Calculated properties

MS-B86bl run on ordered Pt₂Ge₀.₅Si₀.₅ (space group P4/mmm) finished: DOS within ~0.2 eV of EF = 0.265 states/eV per atom
r2SCAN run on InSb₂Zn₂ (space group I4/mmm), +2.4% (110) biaxial strain finished: DOS within ~0.2 eV of EF = 0.297 states/eV per atom, E_strain = 2.361 meV atom⁻¹, mean in-plane stress σ∥ (positive = tensile) = 0.724 GPa
rev-vdW-DF2 run on 1T-Se₂Ti (space group P3̄m1) finished: DOS within ~0.2 eV of EF = 0.335 states/eV per atom, average Fermi velocity = 3.756 10⁵ m/s
rSCAN run on Co₂InMn (space group Fm3̄m) finished: DOS within ~0.2 eV of EF = 0.998 states/eV per atom, average Fermi velocity = 2.924 10⁵ m/s, spin polarisation of the electronic states near the Fermi level = -56.88 %, largest local magnetic moment (spin contribution) = 3.453 μB
LDA run on Ag₃Y₄Zn (space group P4/mmm) finished: DOS within ~0.2 eV of EF = 0.746 states/eV per atom
LDA run on Nb₃W₂ (space group C2/m), lattice parameters set to V₃W₂ values finished: DOS within ~0.2 eV of EF = 0.491 states/eV per atom
HSE06 run on C₅Si₃TaTi (space group P3m1) finished: DOS within ~0.2 eV of EF = 0.202 states/eV per atom
PBEsol+SOC run on CrF₆Tl₂ (space group P3̄m1) finished: DOS within ~0.2 eV of EF = 0.766 states/eV per atom, largest local magnetic moment (spin contribution) = 1.943 μB, maximum absolute local orbital moment = 0.090 μB
PBEsol run on Co₂FePd (space group P4/mmm), lattice parameters set to FeCo₂Ni values (remark: doubtful) finished: DOS within ~0.2 eV of EF = 0.950 states/eV per atom, spin polarisation of the electronic states near the Fermi level = -36.78 %
LDA run on CdLi₂Sn (space group Fm3̄m) finished: DOS within ~0.2 eV of EF = 0.307 states/eV per atom, average Fermi velocity = 9.906 10⁵ m/s, polycrystalline shear modulus in the Voigt-Reuss-Hill approximation = 26.29 GPa, VRH-averaged elastic modulus E = 67.01 GPa, elastic tensor component C11 = 61.66 GPa, elastic tensor component C12 = 43.46 GPa
r²SCAN+D3(BJ) run on Hf3S4Te2 (space group P-3m1) finished: DOS within ~0.2 eV of EF = 0.193 states/eV per atom
vdW-DF3-opt1 run on Au₃InNi (space group I4mm) finished: DOS within ~0.2 eV of EF = 0.546 states/eV per atom
r²SCAN+SOC run on NbPt₃ (space group Pm3̄m), -1.5% axial strain in the [001] direction finished: DOS within ~0.2 eV of EF = 1.287 states/eV per atom, average Fermi velocity = 2.366 10⁵ m/s, E_strain = 2.022 meV atom⁻¹, stress along the uniaxial loading direction (positive for tension) = -2.775 GPa
PBEsol+SOC run on Eu₂O₂Se (space group P3̄m1) finished: DOS within ~0.2 eV of EF = 1.803 states/eV per atom, largest local magnetic moment (spin contribution) = 6.061 μB, maximum absolute local orbital moment = 0.949 μB
AM05 run on GePd₂ (space group P6₃/mmc), lattice parameters set to Pd₂Sn values finished: DOS within ~0.2 eV of EF = 0.625 states/eV per atom
PBEsol run on CrFe₂Ru (space group P4mm) (remark: not the ground state) finished: DOS within ~0.2 eV of EF = 1.151 states/eV per atom, average Fermi velocity = 2.265 10⁵ m/s, spin polarisation of the electronic states near the Fermi level = -1.70 %, largest local magnetic moment (spin contribution) = 2.557 μB, E − E(I4/mmm) = 43.14 meV atom⁻¹